DFT results

With HSE, we obtain for Pb₃GeSSe₃ (Cm, #8) a mean Ge-site bond distance (CN = 6) of 2.939 Å. Calculations on ordered GeS₁.₅Se₀.₅ (Pm, #6) with r²SCAN+rVV10 yield a mean Ge-site bond distance (CN = 6) of 2.443 Å. Calculations on ordered Ge₀.₅Sn₀.₅SSe (Pm, #6) with r²SCAN+rVV10 yield a mean Ge-site bond distance (CN = 6) of 2.516 Å. With r²SCAN, we obtain for ordered Ge₀.₂₅Si₀.₇₅O₂ (C2/m, #12) a mean Ge-site bond distance (CN = 6) of 1.868 Å. With r²SCAN, we obtain for Ge₆S₅Se (C2/m, #12) a mean Ge-site bond distance (CN = 6) of 2.726 Å.